crystal	symmetry	system	lab value	method	remark	surface energy σ [J/m^2]
SiC	R-3m	(11-20) surface, 4.6 Å film	SiC (hexagonal, P63mc): mean surface energy = 3 J/m²	PET-OMAD-S (machine-learned potential)	-	2.48
InGaAlAs3	#44	(100) facet, 6.2 Å film	-	MACE-MPA-0 (machine-learned potential)	-	0.54
Ge2N2O	#44	(110) facet, 5.9 Å film	-	PBEsol+D3	-	1.85
Al2BN3	#36	(100) facet, 13.4 Å film	-	DFT-LDA	doubtful: it includes the strain energy of another functional's geometry	2.94
Ti2GaAl	Pmmm	(110) surface, 11.6 Å film	-	vdW-DF-cx	doubtful: it includes the strain energy of another functional's geometry	1.99
GaPO4	#82	(100) facet, 7.5 Å film	-	DFT (PBE)	-	0.87
ScAlN2	#166	(10-10) facet, 5.3 Å film	-	DFT (PBEsol)	doubtful: it includes the strain energy of another functional's geometry	3.29
Cd2ZnS2Se	#44	(010) facet, 6.1 Å film	-	PET-MAD-S 1.6 (machine-learned potential)	-	0.51
LaFeSi	#129	(100) facet, 8.1 Å film	-	r2SCAN meta-GGA	doubtful	1.45
CaSeO3	#62	(110) facet, 10.3 Å film	-	PET-MAD-S 1.6+D3(BJ) (machine-learned potential)	-	0.69
TaWN2	Pmn21	(100) surface, 4.6 Å film	-	WC	doubtful: it includes the strain energy of another functional's geometry	1.78
Fe	#225	(001) facet, 9.1 Å film	Fe (phase not stated): mean surface energy = 1.915 J/m² (at high temperature, zero creep)	DFT (PBE)	doubtful: it includes the strain energy of another functional's geometry	1.88
η2-AlCu	C2/m	(100) surface, 15.9 Å film	-	MACE-MPA-0 (machine-learned potential)	-	1.42
CoIr2	#15	(001) facet, 10.8 Å film	-	SevenNet-0 (machine-learned potential)	-	2.17
beta-Si3N4	#176	(0001) facet, 5.9 Å film	Si3N4 (phase not stated): mean surface energy = 1.8 J/m² (clean powder)	RPBE	doubtful: it includes the strain energy of another functional's geometry	2.39
Ti2C	Fd-3m	(001) surface, 6.5 Å film	-	r2SCAN meta-GGA	doubtful: it includes the strain energy of another functional's geometry	2.06
fcc Ag	-	(111) facet, 7.2 Å film	Ag (Fm-3m): mean surface energy = 1.14 J/m²	DFT (PBEsol)	doubtful: it includes the strain energy of another functional's geometry	1.03
AgCu	#12	(001) facet, 8.6 Å film	-	DFT (PBEsol)	-	1.30
delafossite PdCoO2	R-3m	(10-10) surface, 4.1 Å film	-	PW91	doubtful: it includes the strain energy of another functional's geometry	1.57
Li3PS2Se2	#113	(100) facet, 9.2 Å film	-	SevenNet-l3i5 (machine-learned potential)	-	0.18
CoNiGeSi	#4	(001) facet, 4.5 Å film	-	DFT (PBE)	doubtful: it includes the strain energy of another functional's geometry	1.17
zinc-blende ZnS	-	(110) facet, 7.7 Å film	-	RPBE	doubtful: it includes the strain energy of another functional's geometry	0.39
CdZnSe2	#156	(11-20) facet, 10.3 Å film	-	DFT (PBEsol)	-	0.29
rock-salt InN	-	(110) facet, 6.7 Å film	-	PET-OMAD-S (machine-learned potential)	-	1.57